Q: What does r²SCAN+rVV10 give for the reaction O-[C3H9Si]* + AlHMe2 → O-AlHMe* + [C3H9Si]Me (AlHMe2 = hydridodimethylaluminium) at a full inhibitor layer of (dimethylamino)trimethylsilane (bound by SiMe3(NMe2) + H* → SiC3H9* + C2H7N; 2.8 per nm²) on a-SiO₂ with a surface OH coverage of 4.1 per nm² (simulation cell cross-section 1.45 nm²) (remark: one patch of a glass that a learned potential made; the slab has a lower form)?
A: The atoms-in-molecules (AIM) charge of the reacting O atom at the transition state is -1.72 e, the atoms-in-molecules (AIM) charge of the reacting Si atom at the transition state is 2.88 e, the atoms-in-molecules (AIM) charge of the reacting Al atom at the transition state is 2.43 e and the atoms-in-molecules (AIM) charge of the reacting C atom at the transition state is -0.76 e.